{"formula": "manganese selenide", "sg": "P4/nmm", "case": "Bi substituting for Se (Bi(Se)), 1 in 16", "xc": "r2SCAN", "remark": "doubtful", "net μ_spin per cell [Bohr magnetons]": 0.500, "largest on-site spin moment [Bohr magnetons]": 4.220}
{"formula": "Mg2FeTaO6", "sg": "R3", "case": "Cl substituting for O (Cl(O)) (site 1 of 2), 16.7% Cl", "xc": "PBEsol", "remark": "not the ground state", "net μ_spin per cell [Bohr magnetons]": 4, "largest on-site spin moment [Bohr magnetons]": 3.302}
{"formula": "CaCu3O4", "sg": "Cmmm", "case": "S substituting for O (S(O)), 12.5% S", "xc": "r2SCAN", "net μ_spin per cell [Bohr magnetons]": 1.994, "largest on-site spin moment [Bohr magnetons]": 0.566}
{"formula": "MgZnSn3O8", "sg": "Cm", "case": "neutral Zn-on-Sn antisite defect (Zn(Sn)) (site 2 of 2), 26-atom cell", "xc": "r2SCAN", "net μ_spin per cell [Bohr magnetons]": 2, "largest on-site spin moment [Bohr magnetons]": 0.409}
{"formula": "wurtzite-stannite Cu2CdSiS4", "case": "Ti substituting for Cd (Ti(Cd)), 1 in 4", "xc": "r2SCAN", "net μ_spin per cell [Bohr magnetons]": 2, "largest on-site spin moment [Bohr magnetons]": 1.507}
{"formula": "Ga3AlNP3", "sg": "P3m1", "case": "Zn substituting for Ga (Zn(Ga)) (next to 1 N), 1 in 12", "xc": "BLYP+D3", "remark": "doubtful: a missing or small moment may come from starting with too little spin, or none", "net μ_spin per cell [Bohr magnetons]": 0.000, "largest on-site spin moment [Bohr magnetons]": 0.000}
{"formula": "alpha-quartz germania", "case": "Cd substituting for Ge (Cd(Ge)), 1 in 9", "xc": "PBEsol", "net μ_spin per cell [Bohr magnetons]": 2, "largest on-site spin moment [Bohr magnetons]": 0.463}
{"formula": "ScAl2CNO", "sg": "R-3m", "case": "Cl substituting for O, 1 in 8", "xc": "r2SCAN", "remark": "doubtful", "net μ_spin per cell [Bohr magnetons]": 0.000, "largest on-site spin moment [Bohr magnetons]": 0.000}
{"formula": "Nb3Rh", "sg": "Pm-3n", "case": "Mn substituting for Nb (Mn(Nb)), 1 in 24", "xc": "HSE06", "remark": "doubtful", "net μ_spin per cell [Bohr magnetons]": 4.17}
{"formula": "MoOCl4", "sg": "I4", "case": "N substituting for O, 1 in 4", "xc": "rVV10", "net μ_spin per cell [Bohr magnetons]": 1, "largest on-site spin moment [Bohr magnetons]": 0.160}
{"formula": "NaFe2BiO6", "sg": "R3", "case": "neutral vacancy on the Na sublattice (V(Na)), 40-atom cell", "xc": "r2SCAN+rVV10", "net μ_spin per cell [Bohr magnetons]": 31, "largest on-site spin moment [Bohr magnetons]": 3.396}
{"formula": "Ta2Nb4As3P3", "sg": "C2", "case": "neutral As-on-Nb antisite defect (As(Nb)) (site 3 of 3), 36-atom cell", "xc": "MS1", "remark": "doubtful: the moment doesn't fit the electron count, so bands are partly filled on this k-mesh", "net μ_spin per cell [Bohr magnetons]": 0.666, "largest on-site spin moment [Bohr magnetons]": 0.147}